DD-RSH-CAM predicts that Ge-site Pd in Ge₄Se₃S in P1̄, no. 2 (an ordered alloy, on the 2i site with 1 S + 2 Se neighbours at a mean 2.53 Å) (remark: may be too deep; unreliable, as a larger cell changes the relaxation energy greatly) has a Franck–Condon shift for hole capture at charge -2 of 0.29 eV.
DD-r2SCAN gives the F-Hf pair (F_O–Hf_Si) in quartz (silica) in P3₂21, no. 154 (net spin 0 μB at charge +1 and 1 μB at charge 0, in a metastable form at charge 0) (remark: it has rearranged away from the named sites; one charge is never the lowest (negative U); such values missed their lab check) a Franck–Condon energy EFC in final charge state +1, from the ground-state geometry of initial charge state 0 of 2.07 eV and a Franck–Condon energy EFC in final charge state 0, from the ground-state geometry of initial charge state +1 of 1.92 eV.
DD-r2SCAN predicts that the Ge-Si pair (Ge_Si–Siᵢ) in silicon (Si) (net spin 0 μB at charge +2 and 1 μB at charge +1) (remark: one charge is never the lowest (negative U); such values missed their lab check) has a Franck–Condon energy EFC in final charge state +2, from the ground-state geometry of initial charge state +1 of 0.40 eV, a mean number of phonons emitted (Huang–Rhys factor) on relaxing in charge state +2 from the charge +1 geometry of 20, an effective phonon frequency ħΩ for charge state +2 in the +2/+1 configuration coordinate diagram of 20 meV, a Franck–Condon energy EFC in final charge state +1, from the ground-state geometry of initial charge state +2 of 0.21 eV, a mean number of phonons emitted (Huang–Rhys factor) on relaxing in charge state +1 from the charge +2 geometry of 11 and an effective phonon frequency ħΩ for charge state +1 in the +2/+1 configuration coordinate diagram of 19 meV.
r2SCAN meta-GGA gives F on C's site next to interstitial F in 4H-SiC in P63mc (on the quasi-cubic site of C, net spin 1 μB at charge +1 and 0 μB at charge 0) (remark: such values missed their lab check) a Franck–Condon energy EFC in final charge state +1, from the ground-state geometry of initial charge state 0 of 0.14 eV, a mean number of phonons emitted (Huang–Rhys factor) on relaxing in charge state +1 from the charge 0 geometry of 1.7, an effective phonon frequency ħΩ for charge state +1 in the +1/0 configuration coordinate diagram of 52 meV, a Franck–Condon energy EFC in final charge state 0, from the ground-state geometry of initial charge state +1 of 0.14 eV, a mean number of phonons emitted (Huang–Rhys factor) on relaxing in charge state 0 from the charge +1 geometry of 1.7 and an effective phonon frequency ħΩ for charge state 0 in the +1/0 configuration coordinate diagram of 50 meV.
HISS gives O-site P in zinc oxide (ZnO) (net spin 0 μB at charge +3 and 1 μB at charge +2, in a metastable form at charge +3) (remark: the same atoms are lower as another defect; a lower electronic state was found; it has rearranged away from the named sites; one charge is never the lowest (negative U); from an extrapolated curve; such values missed their lab check) a Franck–Condon energy EFC in final charge state +2, from the ground-state geometry of initial charge state +3 of 2.01 eV.
DD-r2SCAN predicts that Al-site La in sapphire (alumina) (net spin 1 μB at charge +1 and 0 μB at charge 0) (remark: such values missed their lab check) has a Franck–Condon energy EFC in final charge state +1, from the ground-state geometry of initial charge state 0 of 1.31 eV, a mean number of phonons emitted (Huang–Rhys factor) on relaxing in charge state +1 from the charge 0 geometry of 24, an effective phonon frequency ħΩ for charge state +1 in the +1/0 configuration coordinate diagram of 46 meV, a Franck–Condon energy EFC in final charge state 0, from the ground-state geometry of initial charge state +1 of 1.94 eV, a mean number of phonons emitted (Huang–Rhys factor) on relaxing in charge state 0 from the charge +1 geometry of 32 and an effective phonon frequency ħΩ for charge state 0 in the +1/0 configuration coordinate diagram of 54 meV.
DD-r2SCAN predicts that Zr-site Au in monoclinic zirconia (net spin 0 μB at charge +1 and 1 μB at charge 0) (remark: one charge is never the lowest (negative U); such values missed their lab check) has a Franck–Condon energy EFC in final charge state 0, from the ground-state geometry of initial charge state +1 of 2.86 eV.
r2SCAN meta-GGA predicts that Ga-site Rh in gallium arsenide (GaAs) (net spin 2 μB at charge 0 and 3 μB at charge -1) (remark: the spin is unsure; such values missed their lab check) has a Franck–Condon energy EFC in final charge state 0, from the ground-state geometry of initial charge state -1 of 0.11 eV, a mean number of phonons emitted (Huang–Rhys factor) on relaxing in charge state 0 from the charge -1 geometry of 7.7, an effective phonon frequency ħΩ for charge state 0 in the 0/-1 configuration coordinate diagram of 13 meV, a Franck–Condon energy EFC in final charge state -1, from the ground-state geometry of initial charge state 0 of 0.12 eV, a mean number of phonons emitted (Huang–Rhys factor) on relaxing in charge state -1 from the charge 0 geometry of 8.1 and an effective phonon frequency ħΩ for charge state -1 in the 0/-1 configuration coordinate diagram of 14 meV.
HSE06 hybrid DFT predicts that a vacancy of Zr in ZrSiO4 in I41/amd (net spin 0 μB at charge 0 and 1 μB at charge -1, in a metastable form at charge -1) (remark: a lower electronic state was found; one charge is never the lowest (negative U); such values missed their lab check) has a Franck–Condon energy EFC in final charge state 0, from the ground-state geometry of initial charge state -1 of 2.21 eV, a mean number of phonons emitted (Huang–Rhys factor) on relaxing in charge state 0 from the charge -1 geometry of 34, an effective phonon frequency ħΩ for charge state 0 in the 0/-1 configuration coordinate diagram of 62 meV, a Franck–Condon energy EFC in final charge state -1, from the ground-state geometry of initial charge state 0 of 3.85 eV, a mean number of phonons emitted (Huang–Rhys factor) on relaxing in charge state -1 from the charge 0 geometry of 98 and an effective phonon frequency ħΩ for charge state -1 in the 0/-1 configuration coordinate diagram of 37 meV.
HSE06 hybrid DFT predicts that Na on C's site in C in Fd-3m (net spin 2 μB at charge -1 and 1 μB at charge -2) (remark: the spin is unsure; such values missed their lab check) has a Franck–Condon energy EFC in final charge state -1, from the ground-state geometry of initial charge state -2 of 0.10 eV, a mean number of phonons emitted (Huang–Rhys factor) on relaxing in charge state -1 from the charge -2 geometry of 2.5, an effective phonon frequency ħΩ for charge state -1 in the -1/-2 configuration coordinate diagram of 39 meV, a Franck–Condon energy EFC in final charge state -2, from the ground-state geometry of initial charge state -1 of 0.10 eV, a mean number of phonons emitted (Huang–Rhys factor) on relaxing in charge state -2 from the charge -1 geometry of 2.5 and an effective phonon frequency ħΩ for charge state -2 in the -1/-2 configuration coordinate diagram of 39 meV.
r2SCAN meta-GGA gives the Lu-vacancy pair (Lu_Hf–V_O) in baddeleyite-type hafnium oxide (on the O site with 3 Hf neighbours at a mean 2.08 Å, net spin 0 μB at charge -1 and 1 μB at charge -2) (remark: the pair isn't bound at some charges; one charge would lose its carrier to a band; from an extrapolated curve; such values missed their lab check) a Franck–Condon energy EFC in final charge state -2, from the ground-state geometry of initial charge state -1 of 0.61 eV and a mean number of phonons emitted (Huang–Rhys factor) on relaxing in charge state -2 from the charge -1 geometry of 15.
HSE06 hybrid DFT gives La-site Cr in A-lanthanum oxide (net spin 4 μB at charge -1 and 5 μB at charge -2, in a metastable form at charge -1) (remark: one charge is never the lowest (negative U); the spin is unsure; such values missed their lab check) a Franck–Condon energy EFC in final charge state -1, from the ground-state geometry of initial charge state -2 of 1.47 eV, a mean number of phonons emitted (Huang–Rhys factor) on relaxing in charge state -1 from the charge -2 geometry of 39, an effective phonon frequency ħΩ for charge state -1 in the -1/-2 configuration coordinate diagram of 34 meV, a Franck–Condon energy EFC in final charge state -2, from the ground-state geometry of initial charge state -1 of 1.07 eV, a mean number of phonons emitted (Huang–Rhys factor) on relaxing in charge state -2 from the charge -1 geometry of 39 and an effective phonon frequency ħΩ for charge state -2 in the -1/-2 configuration coordinate diagram of 22 meV.